Calculated properties

r2SCAN+rVV10 predicts that monoclinic C8H18N3S3V (P21) has an elastic constant (C46) of 0.5 GPa.
r2SCAN predicts that orthorhombic Na4P3 (sodium phosphide) (Cmcm) has an elastic constant (C11) of 63.1 GPa, an elastic constant (C12) of 19.0 GPa, an elastic constant (C13) of 17.9 GPa, an elastic constant (C22) of 49.9 GPa, an elastic constant (C23) of 19.2 GPa and an elastic constant (C33) of 49.9 GPa.
r2SCAN+U predicts that monoclinic MnP4O11 (P21/c) has an elastic constant (C11) of 45.8 GPa, an elastic constant (C12) of 15.4 GPa, an elastic constant (C13) of 27.8 GPa, an elastic constant (C22) of 80.8 GPa, an elastic constant (C23) of 25.4 GPa and an elastic constant (C33) of 97.6 GPa.
r2SCAN+U gives Zn2Ni11O13 (Immm) an elastic constant (C44) of 92.1 GPa, an elastic constant (C55) of 116 GPa and an elastic constant (C66) of 91.9 GPa.